{"formula": "MnP-type PdSi", "sg": "Pnma", "case": "+1.5% uniaxial strain along [010]", "xc": "r²SCAN", "longest distance from Pd to its first shell of neighbours [Å]": 2.914, "mean transverse strain [%]": -0.527}
{"formula": "triclinic HfZrPdS6", "sg": "P1, no. 1", "case": "(010) plane strained biaxially by -1%", "xc": "HSE06+D3", "longest distance from Pd to its first shell of neighbours [Å]": 2.351, "strain normal to the (010) plane [%]": 1.546}
{"formula": "orthorhombic SrPd2In", "sg": "Pmma, no. 51", "case": "(001) plane strained biaxially by +1%", "xc": "r²SCAN", "longest distance from Pd to its first shell of neighbours [Å]": 3.470, "strain normal to the (001) plane [%]": -0.782}
{"formula": "tetragonal SiPd2", "sg": "I4/mmm, no. 139", "case": "[100]–[001] shear strain: +3.38%", "xc": "r²SCAN", "remark": "doubtful", "longest distance from Pd to its first shell of neighbours [Å]": 2.980}
{"formula": "Mn3PtPdNi7", "sg": "Pmmm", "case": "at 3 GPa", "xc": "GGA-PBEsol", "longest distance from Pd to its first shell of neighbours [Å]": 2.637, "change in volume [%]": -1.330}
{"formula": "triclinic PdInF6", "sg": "P-1, no. 2", "case": "uniaxially strained by -2.4% along [100]", "xc": "r²SCAN", "longest distance from Pd to its first shell of neighbours [Å]": 2.142, "mean transverse strain [%]": 0.571}
{"formula": "orthorhombic Mn2CoPt2Pd3", "sg": "Amm2, no. 38", "xc": "GGA-PBEsol", "longest distance from Pd to its first shell of neighbours [Å]": 2.761}
{"formula": "orthorhombic BaPdRhGe2", "sg": "F222, no. 22", "case": "at 1 gigapascals", "xc": "r²SCAN", "longest distance from Pd to its first shell of neighbours [Å]": 2.508, "change in volume [%]": -1.738}
{"formula": "Ba2RhPdSn4", "sg": "Amm2", "xc": "r²SCAN", "longest distance from Pd to its first shell of neighbours [Å]": 2.784}
{"formula": "Ca2Pd6Ga", "sg": "C2/m", "case": "-1% uniaxial strain along [100]", "xc": "r²SCAN", "longest distance from Pd to its first shell of neighbours [Å]": 3.194, "mean transverse strain [%]": 0.344}
{"formula": "TaTiNb5Pd", "sg": "Immm", "case": "+2.4% uniaxial strain along [100]", "xc": "r²SCAN", "longest distance from Pd to its first shell of neighbours [Å]": 2.829, "mean transverse strain [%]": -0.915}